DFT results

| Formula | Case | Theory | Remark | Lowest-energy charge state over the entire In0.5Ga0.5As bandgap [e] |
|---|---|---|---|---|
| V_O+2H defect near the interface of Al2O3 on In0.5Ga0.5As(001) with an As-terminated surface | 1.0 Å into the amorphous Al2O3 from interface 1, the upper (001) face of In0.5Ga0.5As terminated in arsenic, against Al2O3 | HISS | one site in one model; shallow levels aren't counted; includes a wider rearrangement of the stack | 0.00 |